| crystal | space group | case | theory | remark | result |
|---|---|---|---|---|---|
| orthorhombic CuIrAl10 | Pmmm | SL with (m, n) = (1, 1) | PBEsol | - | average DOS within approximately ±0.4 eV of the Fermi level 0.340 states/eV per atom |
| Sc3Hf | P21/m | - | PBEsol | doubtful: the average over energy may be far from the value at the Fermi level itself, and can even change the other way | average DOS within approximately ±0.4 eV of the Fermi level 1.469 states/eV per atom |
| monoclinic TaTiSi2 | P2_1/m | SL with (m, n) = (4, 4) | MS-B86bl | - | average DOS within approximately ±0.4 eV of the Fermi level 0.490 states/eV per atom |
| Sc4SnGeS2 | P2/m | 1 + 1 superlattice | SCAN+rVV10 | - | average DOS within approximately ±0.4 eV of the Fermi level 0.576 states/eV per atom |
| tetragonal BaMg2AuCd | I4mm | - | HSE06 | - | average DOS within approximately ±0.4 eV of the Fermi level 0.572 states/eV per atom |
| rhombohedral ordered Ta0.5Nb0.5S2 | R3m | SL with (m, n) = (2, 2) | SG4 | - | average DOS within approximately ±0.4 eV of the Fermi level 0.545 states/eV per atom |
| tetragonal RuO2 (ruthenia) | P4_2/mnm | - | SCAN+rVV10 | - | average DOS within approximately ±0.4 eV of the Fermi level 0.577 states/eV per atom |
| NbS | P-6m2 | - | HSE06 | - | average DOS within approximately ±0.4 eV of the Fermi level 0.489 states/eV per atom |
| rhombohedral ordered Mo0.5W0.5B2 | R3m | SL with (m, n) = (1, 1) | WC | - | average DOS within approximately ±0.4 eV of the Fermi level 0.288 states/eV per atom |
| trigonal BaSrNi2S6 | P-3m1 | SL with (m, n) = (2, 2) | r2SCAN | doubtful: the average over energy may be far from the value at the Fermi level itself, and can even change the other way | average DOS within approximately ±0.4 eV of the Fermi level 0.368 states/eV per atom |
| orthorhombic CdSnSe | Cmme | - | SCAN | - | average DOS within approximately ±0.4 eV of the Fermi level 0.208 states/eV per atom |
| hexagonal HfZr6In | P-6m2 | - | SCAN | - | average DOS within approximately ±0.4 eV of the Fermi level 0.948 states/eV per atom |
| tetragonal CuRuAl2 | P4/mmm | SL with (m, n) = (3, 3) | MN15-L | - | average DOS within approximately ±0.4 eV of the Fermi level 0.384 states/eV per atom |
| AlB2-type niobium diboride | - | - | r2SCAN+SOC | - | average DOS within approximately ±0.4 eV of the Fermi level 0.332 states/eV per atom |
| TiCd | P4/nmm | - | rMS-RPBEl | - | average DOS within approximately ±0.4 eV of the Fermi level 0.681 states/eV per atom |
| tetragonal Ti2TaMoCu2 | P4mm | SL with (m, n) = (1, 1) | rev-vdW-DF2 | - | average DOS within approximately ±0.4 eV of the Fermi level 0.747 states/eV per atom |
| AgNi | Cmmm | - | LDA | - | average DOS within approximately ±0.4 eV of the Fermi level 1.180 states/eV per atom; spin polarisation in the vicinity of the Fermi level -39.59 %; maximum spin magnetic moment on a single atom 0.409 Bohr magnetons |
| orthorhombic Ba2AgIrS4 | Amm2 | SL with (m, n) = (2, 2) | r2SCAN+rVV10 | - | average DOS within approximately ±0.4 eV of the Fermi level 0.407 states/eV per atom |
| orthorhombic In3Ga3As2Sb4 | C222 | SL with (m, n) = (2, 2) | r2SCAN | - | average DOS within approximately ±0.4 eV of the Fermi level 0.387 states/eV per atom |
| cubic LaFeAl3 | Pm-3m | - | N12 | - | average DOS within approximately ±0.4 eV of the Fermi level 0.461 states/eV per atom |
| hexagonal EuZnSi | P6_3/mmc | - | mBEEF | - | average DOS within approximately ±0.4 eV of the Fermi level 1.925 states/eV per atom; spin polarisation in the vicinity of the Fermi level 96.90 %; maximum spin magnetic moment on a single atom 6.664 Bohr magnetons |
| tetragonal FeNiAu2 | P4mm | - | v2-sregTM | - | average DOS within approximately ±0.4 eV of the Fermi level 0.752 states/eV per atom; spin polarisation in the vicinity of the Fermi level -59.81 %; maximum spin magnetic moment on a single atom 2.915 Bohr magnetons |
| Co2NiPdSi4 | P1 | 1 + 1 superlattice | LAK | - | average DOS within approximately ±0.4 eV of the Fermi level 0.350 states/eV per atom |
| HfV2As | Cmcm | - | PBEsol | - | average DOS within approximately ±0.4 eV of the Fermi level 0.643 states/eV per atom |
| La2CoNiCu2Si4 | P4mm | 1 + 1 superlattice | LDA | - | average DOS within approximately ±0.4 eV of the Fermi level 0.557 states/eV per atom |
| tetragonal U2SOTe2 | P-4m2 | SL with (m, n) = (1, 1) | r2SCAN-L | - | average DOS within approximately ±0.4 eV of the Fermi level 0.828 states/eV per atom; spin polarisation in the vicinity of the Fermi level 93.84 %; maximum spin magnetic moment on a single atom 2.073 Bohr magnetons |
| tetragonal NiPtAuZn | P4/mmm | SL with (m, n) = (2, 2) | r2SCAN | - | average DOS within approximately ±0.4 eV of the Fermi level 0.603 states/eV per atom; spin polarisation in the vicinity of the Fermi level -40.55 %; maximum spin magnetic moment on a single atom 0.824 Bohr magnetons |
| trigonal TiNb | P-3m1 | SL with (m, n) = (4, 4) | PBEsol | - | average DOS within approximately ±0.4 eV of the Fermi level 1.367 states/eV per atom |
| Sc2CuAl3 | P3m1 | - | OFR2 | - | average DOS within approximately ±0.4 eV of the Fermi level 0.530 states/eV per atom |
| monoclinic Ta2Nb5V5 | P2/m | SL with (m, n) = (1, 1) | SOGGA | - | average DOS within approximately ±0.4 eV of the Fermi level 1.471 states/eV per atom |
| monoclinic TaCuNiPd | P2_1/m | SL with (m, n) = (1, 1) | vdW-DF2 | - | average DOS within approximately ±0.4 eV of the Fermi level 0.574 states/eV per atom |
| trigonal ordered Ta0.5Nb0.5Te2 | P3m1 | SL with (m, n) = (2, 2) | rVV10 | - | average DOS within approximately ±0.4 eV of the Fermi level 0.787 states/eV per atom; Voigt–Reuss–Hill shear modulus 21.64 GPa; Hill-averaged Young's modulus 54.69 GPa; Poisson's ratio (Voigt–Reuss–Hill average) 0.264 |